* bare Ru(0001) slab, RuO4 adsorbed on a full inhibitor layer of benzaldehyde (bound by benzaldehyde → C7H5O* + ½ H2; 2.5 per nm²), less one molecule per cell,, lateral cell area: 1.57 nm²: transition-state theory on optB88-vdW//r2SCAN+rVV10 (remark: not checked against measurements; the adsorbed precursor has a lower state, perhaps behind a barrier; with estimated vibrations) Arrhenius activation energy for molecular desorption (250 °C) 3.91 eV, log10 of the rate coefficient for molecular desorption in s⁻¹ at 150 °C -28.9, log10 of the rate coefficient for molecular desorption in s⁻¹ at 250 °C -20.0, log10 of the rate coefficient for molecular desorption in s⁻¹ at 350 °C -13.9
* SiO2 (amorphous, dried, strained exposed Si, 1.4 free OH/nm²), MoCl5 adsorbed, lateral cell area: 1.45 nm²: transition-state theory on r2SCAN+rVV10 (remark: not checked against measurements; one patch of a glass that a learned potential made; the slab has a lower form) Arrhenius activation energy for molecular desorption (250 °C) 0.85 eV, log10(A_des / s⁻¹) for molecular desorption at 250 °C 18.2, log10 of the rate coefficient for molecular desorption in s⁻¹ at 150 °C 8.1, log10 of the rate coefficient for molecular desorption in s⁻¹ at 250 °C 10.0, log10 of the rate coefficient for molecular desorption in s⁻¹ at 350 °C 11.3, log10 of the rate coefficient for molecular desorption in s⁻¹ at 450 °C 12.2